First-principles data

[DD-RSH-CAM] SnZn2SiN4 (Pmn21, no. 31), V_{Zn} center (remark: further charges may be stable): charge-state transition level (−/+) referenced to the VBM = 0.88 eV, charge-state transition level (−/+) under the CBM = 2.12 eV, charge-state transition level (2−/−) referenced to the VBM = 1.75 eV, charge-state transition level (2−/−) under the CBM = 1.26 eV
[hybrid DFT (HSE06)] VAlO4 (C2/m, no. 12), Si_{Al} center (remark: further charges may be stable): charge-state transition level (0/+) referenced to the VBM = 2.65 eV, charge-state transition level (0/+) under the CBM = 1.22 eV
[hybrid DFT (HSE06)] monoclinic HfO2 (P21/c, no. 14), N_{O}-Ta_{Hf} associate (remark: the host may rearrange around N_O–Ta_Hf(+5)): charge-state transition level (3+/5+) referenced to the VBM = 0.90 eV, charge-state transition level (3+/5+) under the CBM = 4.79 eV
[DD-RSH-CAM] BaSi6ON8 (Imm2), K on Ba's site (remark: further charges may be stable): charge-state transition level (−/0) referenced to the VBM = 1.52 eV, charge-state transition level (−/0) under the CBM = 5.21 eV
[r²SCAN with HSE06 band edges] NaHf2As3O12 (R-3c, no. 167), V_{Na} center (remark: further charges may be stable): charge-state transition level (−/0) referenced to the VBM = 1.23 eV, charge-state transition level (−/0) under the CBM = 4.96 eV
[hybrid DFT (HSE06)] Ga2InN3 (Cmc21, no. 36), H_{i} center: charge-state transition level (0/+) referenced to the VBM = 2.15 eV, charge-state transition level (0/+) under the CBM = 0.02 eV
[hybrid DFT (HSE06)] Pr2(HPO3)3·H2O (P21/c, no. 14), V_{Pr} center, site 4e at 0.09 0.21 0.46 (remark: 4f levels left out): charge-state transition level (3−/−) referenced to the VBM = 4.38 eV, charge-state transition level (3−/−) under the CBM = 3.05 eV
[hybrid DFT (HSE06)] PbOHI (Pnma, no. 62), V_{O} center: charge-state transition level (0/2+) referenced to the VBM = 1.33 eV, charge-state transition level (0/2+) under the CBM = 2.36 eV, charge-state transition level (2−/0) referenced to the VBM = 3.33 eV, charge-state transition level (2−/0) under the CBM = 0.35 eV
[r²SCAN with HSE06 band edges] 4H-SiC (P63mc, no. 186), B_{C} center, site 2a at 0 0 0.19: charge-state transition level (−/0) referenced to the VBM = 0.86 eV, charge-state transition level (−/0) under the CBM = 2.28 eV; vs observed: SiC (4H, P63mc): defect level above the valence band = 300 meV (for B, acceptor, shallowest site), defect level above the valence band = 285 meV (for B, 300 K, acceptor)
[DFT (r2SCAN)] alpha-Al2O3 (R-3c), Ti on Al's site next to interstitial H: charge-state transition level (+/2+) referenced to the VBM = 3.08 eV, charge-state transition level (0/+) referenced to the VBM = 2.98 eV, charge-state transition level (−/0) referenced to the VBM = 4.99 eV, charge-state transition level (2−/−) referenced to the VBM = 6.44 eV
[DD-RSH-CAM] ScY2N3 (P-3m1, no. 164), Mg_{Sc} center: charge-state transition level (−/0) referenced to the VBM = 0.00 eV, charge-state transition level (−/0) under the CBM = 0.99 eV
[hybrid DFT (HSE06)] Al2Ca2O5 (Ima2, no. 46), H_{i} center: charge-state transition level (−/+) referenced to the VBM = 2.98 eV, charge-state transition level (−/+) under the CBM = 2.38 eV
[r²SCAN with HSE06 band edges] pre-perovskite TiPbO3, V_{O} center, site 8h at 0.26 0.55 0: charge-state transition level (+/2+) referenced to the VBM = 2.72 eV, charge-state transition level (+/2+) under the CBM = 0.79 eV, charge-state transition level (0/+) referenced to the VBM = 2.81 eV, charge-state transition level (0/+) under the CBM = 0.71 eV, charge-state transition level (−/0) referenced to the VBM = 3.16 eV, charge-state transition level (−/0) under the CBM = 0.36 eV
[r²SCAN with HSE06 band edges] SnCdCu2Se2S2 (C2, no. 5), F_{Se} center (remark: further charges may be stable): charge-state transition level (−/+) referenced to the VBM = 0.81 eV, charge-state transition level (−/+) under the CBM = 0.05 eV
[r²SCAN with HSE06 band edges] ordered Cd0.125Zn0.875Se (F-43m, no. 216), V_{Cd} center (remark: further charges may be stable): charge-state transition level (2−/−) referenced to the VBM = 0.98 eV, charge-state transition level (2−/−) under the CBM = 1.24 eV
[PBE0] beta-Si3N4 (P63/m), Si on N's site: charge-state transition level (+/2+) referenced to the VBM = 0.59 eV, charge-state transition level (−/+) referenced to the VBM = 3.62 eV